First-principles data

W-for-Mo substitution at the (114)[1-10] symmetric tilt grain boundary in MoSi2 with the C11b structure (one solute atom per 0.81 nm²) was studied in DFT-PBEsol (remark: not checked against measurements; the fracture surfaces are metastable), where its change in Griffith work of interfacial separation per solute atom (Rice-Wang, negative if embrittling), solute at the energetically preferred site on either fracture surface equals 0.03 eV. Co replacing Ti at the (131) twin boundary in C54-phase TiSi2 (one solute atom per 0.73 nm², with a the shortest axis and c the longest) was studied in RPBE (remark: not checked against measurements), where its change in Griffith work of interfacial separation per solute atom (Rice-Wang, negative if embrittling), solute at the energetically preferred site on either fracture surface equals -0.89 eV.